Computed values

Hf3CdC (space group Cmcm) | HSE06 (remark: doubtful: it includes the strain energy of another functional's geometry) | ΔE_f: -0.5 eV per atom
Pd12AuGe3 (space group P4/mmm) | PBEsol | ΔE_f: -0.3 eV per atom
Ba2RuCdO6 (space group Fm-3m) | BEEF-vdW | ΔE_f: -1.8 eV per atom
Pb3SnCd2Te6 (space group P-3m1), P-3m1 order with 0% unlike pairs | PBEsol | ΔE_f: -0.3 eV per atom